Simulation summary

compound, symmetry, theory, electron effective mass m* [mₑ]
BiSF, P63/mmc, r2SCAN meta-GGA, 0.34
Na₂Y₂ZrSe₆, "C2/m, No. 12", r²SCAN+rVV10, 0.66
RaSr₅O₆, "C2/m, No. 12", r2SCAN meta-GGA, 0.53
Rb₂CuBr₂Cl₂, "Cmce, No. 64", r²SCAN+rVV10, 4.90
HgFeF₆, "P1̄, No. 2", r²SCAN+U, 2.90
CaSn₂S₅, "P1̄, No. 2", r²SCAN+rVV10, 0.35
Cs₂U₃TaO₁₂, "C2/m, No. 12", r²SCAN+U, 36.00
niobium(V) bromide, "P1̄, No. 2", r²SCAN+rVV10, 5.00
YAg₂SbS₄, "P2/m, No. 10", r2SCAN meta-GGA, 0.28
C₁₅H₂₄N₂O₄, "P1, No. 1", r²SCAN+rVV10, 1.80
Ta₄Rh₅Sb₅, "I4̄, No. 82", r2SCAN meta-GGA, 0.73
Bi₂ZnMnO₆, "P4mm, No. 99", r²SCAN+U, 1.30